Simulation summary

1. HfC [Immm]: GGA-PBEsol average volume per atom 12.3 Å³/atom
2. (010) C6 Li1 Na5 surface [Imm2, #44], d_slab = 18.2 Å: DFT-LDA theoretical band-gap energy 3.18 eV
3. Ba4F4I3Cl [I4mm]: GGA-PBEsol ΔEf -3.07 eV per atom
4. (100) Cu1 F4 In1 surface [C2/m, #12], d_slab = 3.4 Å: PET-MAD-S 1.6 (machine-learned potential) specific surface energy 1.06 J/m^2